amorphous SiO2 with 4.1 OH per 100 Å² of surface, reaction O-[C4H12NSi]* + Hf(NEtMe)4 → O-Hf(NEtMe)3* + [C4H12NSi]NEtMe (Hf(NEtMe)4 = tetrakis(ethylmethylamido)hafnium) at a full inhibitor layer of bis(dimethylamino)dimethylsilane (bound by SiMe2(NMe2)2 + H* → SiC4H12N* + C2H7N; 2.1 per nm²), less one molecule per cell,, 1.45 nm² supercell, gas pressure 10 Pa
functional: transition-state theory on ωB97M-V//r²SCAN+rVV10
remark: not checked against measurements; one patch of a glass that a learned potential made; the reference layer relaxed to a lower form; the slab has a lower form; with estimated vibrations
log10 of the net rate per site in s⁻¹, ignoring competing reactions (150 °C): -13.2
log10 of the net rate per site in s⁻¹, ignoring competing reactions (250 °C): -11.3
log10 of the net rate per site in s⁻¹, ignoring competing reactions (350 °C): -10.0

amorphous Si3N4 with 4.3 NH2 and 4.3 NH per nm², reaction [C2H3O2]* + Mo(NMe2)4 → NMe2* + [C2H3O2]Mo(NMe2)3 (Mo(NMe2)4 = tetrakis(dimethylamido)molybdenum) at a full inhibitor layer of acetic acid (bound by AcOH + NH2* → C2H3O2* + NH3; 4.3 per nm²), 1.16 nm² cell, gas at 10 Pa
functional: transition-state theory on optB88-vdW//r²SCAN+rVV10
remark: not checked against measurements; its edge-sharing tetrahedra may be unusually reactive; one patch of a glass that a learned potential made; the slab has a lower form; with estimated vibrations
log10 of the net rate per site in s⁻¹, ignoring competing reactions (150 °C): -21.3
log10 of the net rate per site in s⁻¹, ignoring competing reactions (250 °C): -17.8
log10 of the net rate per site in s⁻¹, ignoring competing reactions (350 °C): -15.4

clean W(110) surface, reaction [C4H10O3P]H* + Hf(MeCp)2Me(OMe) → [C4H10O3P]Hf(MeCp)2(OMe)* + CH4 (Hf(MeCp)2Me(OMe) = methoxo(methyl)bis(methylcyclopentadienyl)hafnium) at a full inhibitor layer of butylphosphonic acid (bound by BuPO3H2 → PC4H10O3* + ½ H2; 5.4 per nm²), less one molecule per cell,, 1.48 nm² supercell, gas pressure 10 Pa
functional: transition-state theory on rev-vdW-DF2//r²SCAN+rVV10
remark: not checked against measurements; a spectator ligand has slipped on or left its metal; the reference layer relaxed to a lower form; with estimated vibrations
log10 of the net rate per site in s⁻¹, ignoring competing reactions (150 °C): -16.2
log10 of the net rate per site in s⁻¹, ignoring competing reactions (250 °C): -14.1
log10 of the net rate per site in s⁻¹, ignoring competing reactions (350 °C): -12.7

amorphous Al2O3 with 7.2 OH per 100 Å² of surface, reaction O-H* + MoO2Cl2 → O-MoO2Cl* + HCl at a full inhibitor layer of ethanethiol (bound by EtSH + OH* → C2H5S* + H2O; 4.5 per nm²), less one molecule per cell,, 1.11 nm² supercell, gas pressure 10 Pa
functional: transition-state theory on HSE06-D3(BJ)//r²SCAN+rVV10
remark: not checked against measurements; one patch of a glass that a learned potential made; the slab has a lower form; with estimated vibrations
log10 of the net rate per site in s⁻¹, ignoring competing reactions (250 °C): 4.2
log10 of the net rate per site in s⁻¹, ignoring competing reactions (400 °C): 3.9
log10 of the net rate per site in s⁻¹, ignoring competing reactions (550 °C): 3.3